First-principles data

GaNaSe₄Zn₂ (space group I4̄) was studied in r2SCAN+rVV10, where its theoretical band-gap energy equals 1.56 eV.

Within DFT (r2SCAN), B2 TiCo (space group Pm-3m) (no spin) is found to have a theoretical band-gap energy of 0.00 eV. As measured, TiCo (Pm-3m) has a band gap of 0 eV (a metal, no gap).